We ran rev-vdW-DF2 on BF on Mo(110) and found that its closest B(ads)–Mo(surf) contact is 2.23 Å and its intramolecular B–F bond length of the adsorbed species is 1.33 Å.